First-principles data

* OsAsP in Pmn21: r2SCAN formation energy -0.4 eV/atom
* Li7Zn5Ge3 in P-43m: r2SCAN ratio of the second-greatest to the greatest of the three principal plasma energies 1, redness a* less yellowness b* 43
* Ruddlesden-Popper Sr₂HfO₄: HSE06 magnetic moment 0.0 μB/atom
* rhombohedral Cu₃ScCl₆ in R3̄, No. 148: r2SCAN magnetic moment 0.0 μB/atom
* cubic Li₂PdTe in Fm3̄m, No. 225: r2SCAN density 6.24 g/cm³, energy above competing phases 252 meV/atom, cohesive energy 3.03 eV/atom, states at Fermi level 0.31 per eV per atom
* LiMg4GaP4 in C2/m: LAK magnetic moment 0.0 μB/atom
* hexagonal Ba₃CrN₃ in P6₃/m, No. 176: PBE density 5.02 g/cm³, energy above competing phases -28 meV/atom, cohesive energy 4.44 eV/atom, states at Fermi level 0.13 per eV per atom
* tetragonal SrZnBr₄ in I4₁/a, No. 88: r2SCAN+rVV10 theoretical band gap 4.0 eV
* rhombohedral KNi₂S₃ in R3̄m, No. 166: HSE06 theoretical band gap 1.4 eV
* sulphotsumoite (Bi₃Te₂S): r2SCAN+rVV10 formation energy -0.3 eV/atom
* orthorhombic Ir₂Te₃ in Pbcn, No. 60: r2SCAN magnetic moment 0.0 μB/atom
* tetragonal BaAl₃Ge in I4mm, No. 107: r2SCAN volume 23 Å³/atom
* orthorhombic Ba₃SnS in Pnma, No. 62: r2SCAN+rVV10 density 4.84 g/cm³, cohesive energy 4.00 eV/atom
* cubic RbTl₃Br₄ in Pm3̄m, No. 221: r2SCAN+rVV10 magnetic moment 0.0 μB/atom
* hexagonal SrAuAs in P6₃/mmc, No. 194: r2SCAN (remark: only rough, in a semimetal) ratio of the second-greatest to the greatest of the three principal plasma energies 1
* rhombohedral LaAlH₆ in R3̄m, No. 166: r2SCAN+rVV10 formation energy -0.4 eV/atom
* CaFe2P2 in I4/mmm: r2SCAN theoretical band gap 0.0 eV
* tetragonal BaZrN₂ in P4/nmm, No. 129: r2SCAN electronic permittivity by r2SCAN 6.78
* rhombohedral Pb₃I₄Br₂ in R3̄m, No. 166: rev-vdW-DF2 density 5.93 g/cm³, energy above competing phases 10 meV/atom
* cubic AgIn₂SbBr₆ in Fm3̄m, No. 225: HSE06 theoretical band gap 1.4 eV
* orthorhombic barium orthosilicate: r2SCAN magnetic moment 0.0 μB/atom
* YbAl2 in Fd-3m: PBEsol rise of pressure for each kelvin at fixed volume and 300 K by PBEsol 2.98 MPa/K
* Hf3N in R-3c: phonons alone in PBEsol, at 300 K mean free path of electrons at 300 K 2.8 nm
* monoclinic MgPd(SO₄)₂ in P2₁/c, No. 14: HSE06 theoretical band gap 3.2 eV
* orthorhombic BaAl₄Te₇ in Pmn2₁, No. 31: r2SCAN magnetic moment 0.0 μB/atom
* Ba3Ti3O6(BO3)2 in P31m: r2SCAN density 4.95 g/cm³, energy above competing phases 12 meV/atom, cohesive energy 6.55 eV/atom
* tetragonal Nb₂CN in P4/mmm, No. 123: r2SCAN density 8.01 g/cm³, energy above competing phases 106 meV/atom, cohesive energy 7.20 eV/atom, states at Fermi level 0.42 per eV per atom
* rhombohedral MgTeCl₆ in R3, No. 146, gap: G0W0, wavelength: 226, thickness: 500: r2SCAN+rVV10 with independent particles and G0W0's gap, at long wavelengths long-wave refractive index by independent particles 1.99, long-wave birefringence by independent particles 0.044
* orthorhombic HfGe₃ in Cmcm, No. 63: LDA volume 17 Å³/atom
* hexagonal CaZnIn in P6₃/mmc, No. 194: r2SCAN share of sunlight that a flat surface absorbs 36 %, plasmonic quality −ε1/ε2 at 532 nm 0.76, reflectance at 532 nm 59 %, transmittance of daylight through a film 10 nm thick 31 %, contrast of the reflectance between polarisations at 532 nm 25 points
* sulvanite-type copper tantalum sulfide in P4̄3m, No. 215: HSE06 theoretical least direct gap 3.47 eV, density 4.79 g/cm³, energy above competing phases -88 meV/atom
* monoclinic bismuth diselenide in C2/m, No. 12: r2SCAN+rVV10 magnetic moment 0.0 μB/atom